Q: What does RPBE//r2SCAN+rVV10 give for the reaction SiH2Cl* → SiH2* + Cl* (decomposition of an adsorbed fragment; the group's Cl moves to a surface Si atom that is three or more bonds from its site, and its Si atom bonds to a surface Si atom that is two bonds from its site) at the two atoms of one dimer (Si-SiH2Cl and Si-Cl) on otherwise clean Si(001)-2×1 under +1.5% in-plane strain (surface supercell of 2.44 nm²) (remark: r2SCAN+rVV10 missed its lab check on barriers; a bare dimer is flat rather than buckled in some state; on this stretched face a flat dimer may be lower; the path was followed in a higher electronic state)?
A: The forward barrier from the beginning of the reaction path is 0.93 eV, the reverse barrier is 1.29 eV and the overall activation energy, largest rise from any state to a later one is 1.01 eV.

Q: What does rev-vdW-DF2//r2SCAN+rVV10 give for the reaction H* + H* → H2(g) (recombinative desorption) at two neighbouring top atoms (C-H and C-H) on hydrogen-terminated 4H-SiC(0001̄) surface (surface supercell of 0.98 nm²) (remark: r2SCAN+rVV10 missed its lab check on barriers; a spin crossing wasn't calculated)?
A: The activation energy E_a is 4.26 eV.